Calculated properties

Compound; Symmetry; System; Method; Remark; Result
cubic AsB; -; Pd_B defect; DD-RSH-CAM; -; zero phonon line (hole capture at charge -1) 1.18 eV
Al₃As₄In; P4̄3m; Pd_In defect, an ordered alloy; DFT-HSE06; -; "zero phonon line (electron capture at charge 0) 1.31 eV; relaxation energy (electron capture at charge 0) 0.18 eV; mean phonon energy (electron capture at charge 0) 28 meV; lower bound on the Huang Rhys factor (electron capture at charge 0) 6.3; classical barrier to nonradiative capture (electron capture at charge 0) 1.80 eV; emission peak if radiative (electron capture at charge 0) 1.13 eV"
sellaite (F₂Mg); -; Auᵢ defect; r²SCAN with HSE06 band edges; a lower state may be missing; "zero phonon line (hole capture at charge -1) 5.65 eV; relaxation energy (hole capture at charge -1) 1.83 eV; emission width at 300 K (hole capture at charge -1) 0.81 eV"
GaAlSb2; P-4m2; Hf on Al's site, an ordered alloy; DD-RSH-CAM; this method missed its lab check on levels; "zero phonon line (hole capture at charge 0) 0.80 eV; relaxation energy (hole capture at charge 0) 0.06 eV; emission peak if radiative (hole capture at charge 0) 0.74 eV; emission width at 300 K (hole capture at charge 0) 0.13 eV"